Computed values

crystal; case; functional; remark; Q_Bader of O (ground state) [e]; final-state partial charge on O from Bader analysis, including the charge of the core hole [e]
clean monoclinic HfO2(-111) surface; "surface O atom (bonded to 2 Hf, and to Si of the adsorbate; 0.1 Å above the adsorbate-free surface's top heavy atom) beside reacted SiH3Cl (split into SiH3 (on O) and Cl (on Hf)), 0.76 nm⁻² coverage"; r²SCAN on r²SCAN+rVV10 geometries; other products may be lower; -1.51; -0.89